Calculated properties

RuCo3Si4 (space group R3), +1.5% biaxial strain in the (0001) plane, other dimensions held / DFT-PBE (remark: doubtful) / ΔE vs. the undeformed cell: 7.346 meV atom⁻¹
ordered Ge$_{1.5}$Si$_{1.5}$N$_{4}$ (space group P$\bar{6}$, No. 174), -0.75% (0001) biaxial strain / DFT-PBE / ΔE vs. the undeformed cell: 1.959 meV atom⁻¹ / average of the two in-plane principal stresses (tension taken as positive): -3.451 GPa
ZrSnO$_{4}$ (space group C2, No. 5), +0.5% (001) biaxial strain / DFT-r2SCAN / ΔE vs. the undeformed cell: -0.071 meV atom⁻¹ / average of the two in-plane principal stresses (tension taken as positive): 0.096 GPa
NaGe$_{5}$ (space group P$\bar{4}$2$_{1}$m, No. 113), -2% [110] uniaxial strain / MACE-MPA-0 (machine-learned potential) / ΔE vs. the undeformed cell: 2.435 meV atom⁻¹ / uniaxial stress (+ tensile, − compressive): -1.792 GPa